nitrogen substituting for oxygen in amorphous InGaZnO₄ with a low density of 5.24 g/cm³, O site, d(Ga–O) = 1.86, 1.88 Å and d(Zn–O) = 2.04 Å in the defect-free cell | DD-PBE0 (remark: a learned potential made the glass; not checked against measurements, and a related check on crystals missed; one site in one model) | transition level below conduction band (+1/-1) 1.54 eV | transition level above valence band (+1/-1) 2.37 eV